H₃PdSc (Cmcm) / DFT-r2SCAN / r2SCAN superconducting gap anisotropy on the Fermi surface 47 % / clean-limit coherence length (r2SCAN) 43 nm / λL (clean limit, r2SCAN) 53 nm / λep⟨(ħω)²⟩ with the r²SCAN functional 3848 meV² / ωln 33.8 meV
YScS2 (R-3m) / DFT-r2SCAN / r2SCAN superconducting gap anisotropy on the Fermi surface 50 % / clean-limit coherence length (r2SCAN) 96 nm / λL (clean limit, r2SCAN) 43 nm / λep⟨(ħω)²⟩ with the r²SCAN functional 270 meV² / ω_log (r2SCAN) 15.4 meV
LiP₂Sn₂ (R3̄m) / DFT-r2SCAN / r2SCAN superconducting gap anisotropy on the Fermi surface 24 % / clean-limit coherence length (r2SCAN) 139 nm / λL (clean limit, r2SCAN) 90 nm / λep⟨(ħω)²⟩ with the r²SCAN functional 131 meV² / ω_log (r2SCAN) 5.8 meV
InLaPd (P6̄2m) / DFT-r2SCAN / r2SCAN superconducting gap anisotropy on the Fermi surface 26 % / superconducting coherence length in the clean limit 22 nm / λL (clean limit, r2SCAN) 87 nm / λep⟨(ħω)²⟩ with the r²SCAN functional 129 meV² / ω_log (r2SCAN) 9.4 meV
BaH₇Rh₂ (Cmmm) / DFT-r2SCAN / r2SCAN superconducting gap anisotropy on the Fermi surface 126 % / clean-limit coherence length (r2SCAN) 751 nm / λL (clean limit, r2SCAN) 52 nm / λep⟨(ħω)²⟩ with the r²SCAN functional 3278 meV² / ω_log (r2SCAN) 62.8 meV